DFT results

Rb2Bi2(SeO3)3F2 (Cm), Pb dopant on a Bi site, site at 0.71 0 0.18, multiplicity 2, Wyckoff letter a by DD-RSH-CAM -> transition level above valence band (+1/-1) 1.92 eV, transition level below conduction band (+1/-1) 4.02 eV
CuScHfS4 (Imma), Mg dopant on a Cu site by DFT-HSE06 (remark: further charges may be stable) -> transition level above valence band (+1/0) 0.90 eV, transition level below conduction band (+1/0) 0.00 eV
zircon-type HfSiO4, complex formed by an Al dopant on a Si site and a P dopant on a Si site by PBE0 (remark: Al_Si–P_Si(-2) has rearranged away from the named sites; Al_Si–P_Si(-4) has rearranged away from the named sites; some electrons of Al_Si–P_Si(-4) may be the host's own) -> transition level above valence band (-2/-4) 7.16 eV
BaSi6ON8 (Imm2), O vacancy by DFT-HSE06 -> transition level above valence band (0/-1) 4.66 eV, transition level below conduction band (0/-1) 0.96 eV, transition level above valence band (-1/-2) 4.89 eV, transition level below conduction band (-1/-2) 0.74 eV
antiperovskite Sr3BiN, interstitial Sr by DFT-HSE06 (remark: further charges may be stable) -> transition level above valence band (+2/+1) 0.90 eV, transition level below conduction band (+2/+1) 0.02 eV, transition level above valence band (+1/0) 0.92 eV, transition level below conduction band (+1/0) 0.00 eV
LiInSe2 (Pna21), Li on In's site by DD-RSH-CAM -> transition level above valence band (0/-2) 1.78 eV, transition level below conduction band (0/-2) 1.53 eV
galena (PbS) (Fm-3m), Pb-on-S antisite by r2SCAN+rVV10 with HSE06 band edges (remark: further charges may be stable) -> transition level above valence band (+4/0) 0.32 eV, transition level below conduction band (+4/0) 0.49 eV, transition level above valence band (0/-1) 0.46 eV, transition level below conduction band (0/-1) 0.35 eV
MgZn7Se8 (F-43m), Al dopant on a Zn site, at (x, y, z) = (0, 0.25, 0.25), Wyckoff 24g by r2SCAN with HSE06 band edges -> transition level above valence band (+1/0) 2.47 eV, transition level below conduction band (+1/0) 0.02 eV